Calculated properties

crystal; space group; system; method; surface energy σ [J m⁻²]
CaPdAgSi2; I-4m2; (100) surface, 6.3 Å film; r²SCAN+D3(BJ); 1.5